## Heusler Ru2VGa
DFT-r2SCAN results
average Ru Bader charge: -0.80 e
average V Bader charge: 1.22 e
average Ga Bader charge: 0.38 e

## Fe2InSnO6 (P1)
r2SCAN+U results
average Fe Bader charge: 1.69 e
average In Bader charge: 1.98 e
average Sn Bader charge: 2.54 e
average O Bader charge: -1.31 e

## NaUVO5 (C2/c)
r2SCAN+U results
average Na Bader charge: 0.91 e
average U Bader charge: 2.86 e
average V Bader charge: 2.15 e
average O Bader charge: -1.18 e

## HfPd2Au6 (C2/m)
DFT-r2SCAN results
average Hf Bader charge: 1.97 e
average Pd Bader charge: -0.20 e
average Au Bader charge: -0.26 e

## MnCo4Zn (C2/m)
DFT-r2SCAN results
average Mn Bader charge: 0.46 e
average Co Bader charge: -0.14 e
average Zn Bader charge: 0.09 e

## Ta4Mn3Co (Pmmm)
DFT-r2SCAN results
average Ta Bader charge: 0.78 e
average Mn Bader charge: -0.75 e
average Co Bader charge: -0.85 e

## BaRhCuZn (R3m)
DFT-r2SCAN results
average Ba Bader charge: 1.19 e
average Rh Bader charge: -0.96 e
average Cu Bader charge: -0.26 e
average Zn Bader charge: 0.03 e

## BaIn7Sn5 (Imm2)
DFT-r2SCAN results
average Ba Bader charge: 1.30 e
average In Bader charge: 0.00 e
average Sn Bader charge: -0.26 e

## double perovskite LiLa2ReO6
DFT-r2SCAN results
average Li Bader charge: 0.91 e
average La Bader charge: 2.16 e
average Re Bader charge: 2.48 e
average O Bader charge: -1.28 e

## RbCaFe2Br8 (P-1)
r2SCAN+U+rVV10 results
average Rb Bader charge: 0.88 e
average Ca Bader charge: 1.57 e
average Fe Bader charge: 1.31 e
average Br Bader charge: -0.63 e

## YCrTiO6 (Cc)
r2SCAN+U results
average Y Bader charge: 2.34 e
average Cr Bader charge: 2.21 e
average Ti Bader charge: 2.36 e
average O Bader charge: -1.15 e

## Ba2LaYSe4 (P2/m)
r2SCAN+rVV10 results
average Ba Bader charge: 1.26 e
average La Bader charge: 1.65 e
average Y Bader charge: 1.84 e
average Se Bader charge: -1.50 e

## NH4HPO3F (P-1)
r2SCAN+rVV10 results
average N Bader charge: -1.19 e
average H Bader charge: 0.54 e
average P Bader charge: 3.88 e
average O Bader charge: -1.52 e
average F Bader charge: -0.85 e

## Ti2IrTe6 (C2/m)
r2SCAN+rVV10 results
average Ti Bader charge: 1.47 e
average Ir Bader charge: -0.41 e
average Te Bader charge: -0.42 e

## Sm3MnGaS7 (P6_3)
DFT-r2SCAN results
average Sm Bader charge: 1.98 e
average Mn Bader charge: 1.21 e
average Ga Bader charge: 1.32 e
average S Bader charge: -1.21 e

## Y3Ir7Zn2 (R-3m)
DFT-r2SCAN results
average Y Bader charge: 1.79 e
average Ir Bader charge: -0.85 e
average Zn Bader charge: 0.29 e

## NaLaPo2 (R-3m)
r2SCAN+rVV10 results
average Na Bader charge: 0.85 e
average La Bader charge: 1.68 e
average Po Bader charge: -1.27 e

## Pd2Au (Immm)
DFT-r2SCAN results
average Pd Bader charge: 0.06 e
average Au Bader charge: -0.11 e

## Ti5CuGa3 (P6_3/mcm)
DFT-r2SCAN results
average Ti Bader charge: 1.04 e
average Cu Bader charge: -0.69 e
average Ga Bader charge: -1.50 e

## C14H24O2 (P2_1)
r2SCAN+rVV10 results
average C Bader charge: 0.11 e
average H Bader charge: 0.03 e
average O Bader charge: -1.20 e

## ScPd15Zn4 (P4/mmm)
DFT-r2SCAN results
average Sc Bader charge: 1.67 e
average Pd Bader charge: -0.26 e
average Zn Bader charge: 0.57 e

## Y4Rh3Cu (P4/mmm)
DFT-r2SCAN results
average Y Bader charge: 1.59 e
average Rh Bader charge: -1.74 e
average Cu Bader charge: -1.14 e

## CaLaZn4 (Immm)
DFT-r2SCAN results
average Ca Bader charge: 1.39 e
average La Bader charge: 1.35 e
average Zn Bader charge: -0.69 e

## Ni3Rh3Se8 (R-3m)
DFT-r2SCAN results
average Ni Bader charge: 0.43 e
average Rh Bader charge: 0.32 e
average Se Bader charge: -0.28 e